crystal	space group	case	method	result
MoW3Rh8	P-1	-	HSE06	calculated Eg 0.00 eV
La6FeBi2	P-62m	on the lattice of Y6FeBi2	GGA-PBEsol	density of states N(E) averaged over approximately EF ± 0.2 eV 1.379 states/eV per atom